DFT results

When Co$_{3}$Ni in Pm$\bar{3}$m is calculated with DFT-r2SCAN, the unscreened Drude plasma frequency ħω_p is 7.22 eV, the energy of the lowest plasmon mode is 11.94 eV, the −ε$_{1}$/ε$_{2}$ at 633 nm is 0.56, the solar absorptivity of the opaque material is 29 %, the fraction of daylight transmitted by a 10-nm-thick film is 24 % and the average interband ε₂ between 800 and 2500 nm is 35. When MnRuIr$_{2}$ in I4/mmm is calculated with DFT-r2SCAN, the magnetic moment per atom is 0.0 μB/atom. We ran DFT-r2SCAN on the 193Ir Mössbauer spectrum of AcIrSbO in P4/nmm and found that its Ir Mössbauer shift δ (w.r.t. Ir metal) is -1.06 mm/s. We ran DFT-r2SCAN on Ba$_{12}$SrCa$_{6}$ in R$\bar{3}$ and found that its number of electrons in occupied 5p states per Ba atom is 6.0 and its normalized first moment of the occupied Ba 5p projected density of states about E$_{F}$ is -14.65 eV. When HfTiSbAs in P-3m1 is calculated with DFT-r2SCAN, the electronic density of states at the Fermi level N(E$_{F}$) is 0.32 per eV per atom. When Ba$_{2}$Ir$_{2}$As$_{2}$N in P$\bar{1}$ is calculated with DFT-r2SCAN, the number of electrons in occupied 5p states per Ba atom is 5.9, the normalized first moment of the occupied Ba 5p projected density of states about E$_{F}$ is -13.86 eV, the number of electrons in occupied 5d states per Ir atom is 7.8, the normalized first moment of the occupied Ir 5d projected density of states about E$_{F}$ is -3.53 eV, the number of electrons in occupied 4s states per As atom is 1.7 and the normalized first moment of the occupied As 4s projected density of states about E$_{F}$ is -11.66 eV. We ran r2SCAN+rVV10 on Nb2Te3S in P3m1 and found that its Nb-4d N(E$_{F}$) per eV per Nb atom is 1.03, its Te-5s N(E$_{F}$) per eV per Te atom is 0.007, its Te-5p N(E$_{F}$) per eV per Te atom is 0.12 and its S-3p N(E$_{F}$) per eV per S atom is 0.30. When CaBe2Ge2-type YIr$_{2}$Si$_{2}$ is calculated with DFT-r2SCAN, the Y-4d N(E$_{F}$) per eV per Y atom is 0.64, the Ir-5d N(E$_{F}$) per eV per Ir atom is 0.35 and the Si-3p N(E$_{F}$) per eV per Si atom is 0.31. When Sc5Rh4Sn in P4/mmm is calculated with DFT-r2SCAN, the electronic density of states at the Fermi level N(E$_{F}$) is 0.30 per eV per atom. We ran DFT-r2SCAN on NaLuPd6O8 in Pm-3 and found that its interband imaginary permittivity ε″ at 0.5 eV is 14, its interband imaginary permittivity ε″ at 0.75 eV is 6.9, its interband imaginary permittivity ε″ at 1 eV is 6.9, its interband imaginary permittivity ε″ at 1.25 eV is 13, its interband imaginary permittivity ε″ at 1.5 eV is 11 and its interband imaginary permittivity ε″ at 2 eV is 12. We ran DFT-r2SCAN on ordered ScSe$_{0.2}$S$_{0.8}$ in R$\bar{3}$m and found that its maximum ρλ over the transport axes is 16.0 ×10⁻¹⁶ Ω m². When Na$_{2}$GaAlTe$_{4}$ in I$\bar{4}$ is calculated with DFT-HSE06, the calculated E$_{gap}$ is 2.6 eV.